* rutile HfO2: HSE06@PBE calculated smallest valence-to-conduction band gap at the same k-point 5.823 eV; vs expt.: HfO2 (phase not stated): smallest direct gap 5.9 eV
* rhombohedral Mn2ZnC (R3m): PBEsol magnetic moment 0.9 Bohr magnetons per atom
* hexagonal Ti2PtAl3 (P6_3/mmc): PBEsol+DMFT largest paramagnetic-state d-shell local moment at long times 0.423 μ_B, maximum equal-time d-shell moment 1.683 μ_B, quasi-particle mass in units of the bare band mass 1.332
* orthorhombic YAlN2 (Pna2_1): LDA hole effective mass m_h* harmonically averaged over directions 1.052 m_e
* cubic SrPbAl2O6 (Fm-3m): r2SCAN DOS within ~0.4 eV of E_F 0.571 states/eV per atom, VRH shear modulus G 82.96 GPa, Hill Young's modulus E_H 212.9 GPa, isotropic Poisson ratio (VRH) 0.283, speed of sound (longitudinal, polycrystalline) 6.323 km/s, aggregate shear-wave velocity V_S 3.477 km/s
* Hg3ZnSe2Te2 (R3m), (11-20) surface, 8.8 Å film: HISS electron affinity 4.1 eV
* tetragonal Ag2Cu3 (P4_2/m), point defect Ag_Cu[0] (next to 6 Ag and 6 Cu), 30-atom simulation cell, Ag-rich chemical potentials: r2SCAN defect formation enthalpy ΔH_f 0.3 eV
* rhombohedral Ti2MoCo6Ni3 (R3m), point defect Mo_Co[0] (next to 6 Co, 1 Mo, 2 Ni and 3 Ti), 36-atom supercell: PBEsol DOS within ~0.4 eV of E_F 1.010 states/eV per atom